N diffusion along the Mo(110)/Ti(0001) coincidence interface, CSL-type match of 15:14 surface cells, in-plane rotation 0.4°, Ti strain 1.4% and -0.6% by RPBE (remark: the same calculation in r2SCAN missed its lab check; an idealized interface; may depend on the cell's width; some host atoms leave their sites in the lowest form; the defect probably lies lower away from the interface; a lower structure of the clean boundary exists) → energy of the interstitial N above the most stable state of N there 0.00 eV